RPBE on r2SCAN geometries gives Fe impurity in NbAl3 (I4/mmm, no. 139) (rich limits set by the pure elements or spontaneous vacancies, ignoring other compounds) (remark: the same calculation in r2SCAN missed its lab check) an equilibrium activation energy Q for diffusion via Al vacancies in the Nb-rich limit, measured from its lowest-energy site of 2.61 eV and an activation energy for Al-vacancy-mediated diffusion at equilibrium under Al-rich conditions, referenced to the most stable site of 4.62 eV.

RPBE on r2SCAN geometries predicts that dissolved V in CuAl2 (I4/mcm) (rich limits set by the pure elements or spontaneous vacancies, ignoring other compounds) (remark: the same calculation in r2SCAN missed its lab check; this route is in doubt) has an equilibrium activation energy Q for diffusion via Al vacancies in the Cu-rich limit, measured from its lowest-energy site of 1.70 eV and an activation energy for Al-vacancy-mediated diffusion at equilibrium under Al-rich conditions, referenced to the most stable site of 1.95 eV.

optB86b-vdW on r2SCAN geometries predicts that V impurity in TiAl3 (I4/mmm, no. 139) (rich limits set by the pure elements or spontaneous vacancies, ignoring other compounds) (remark: the same calculation in r2SCAN missed its lab check; this route is in doubt) has an equilibrium activation energy Q for diffusion via Al vacancies in the Ti-rich limit, measured from its lowest-energy site of 2.82 eV and an activation energy for Al-vacancy-mediated diffusion at equilibrium under Al-rich conditions, referenced to the most stable site of 5.28 eV.

optB86b-vdW on r2SCAN geometries predicts that Ir impurity in RhAl (Pm-3m, no. 221) (rich limits set by the pure elements or spontaneous vacancies, ignoring other compounds) (remark: the same calculation in r2SCAN missed its lab check; this route is in doubt) has an equilibrium activation energy Q for diffusion via Al vacancies in the Rh-rich limit, measured from its lowest-energy site of 2.84 eV and an activation energy for Al-vacancy-mediated diffusion at equilibrium under Al-rich conditions, referenced to the most stable site of 8.03 eV.

PBEsol on r2SCAN geometries gives dissolved Nb in PtAl2 (Fm-3m) (rich limits set by the pure elements or spontaneous vacancies, ignoring other compounds) (remark: the same calculation in r2SCAN missed its lab check) an equilibrium activation energy Q for diffusion via Al vacancies in the Pt-rich limit, measured from its lowest-energy site of 2.27 eV and an activation energy for Al-vacancy-mediated diffusion at equilibrium under Al-rich conditions, referenced to the most stable site of 3.57 eV.

optB86b-vdW on r2SCAN geometries predicts that Ag impurity in AuAl2 (Fm-3m, no. 225) (rich limits set by the pure elements or spontaneous vacancies, ignoring other compounds) (remark: the same calculation in r2SCAN missed its lab check) has an equilibrium activation energy Q for diffusion via Al vacancies in the Au-rich limit, measured from its lowest-energy site of 1.90 eV and an activation energy for Al-vacancy-mediated diffusion at equilibrium under Al-rich conditions, referenced to the most stable site of 3.53 eV.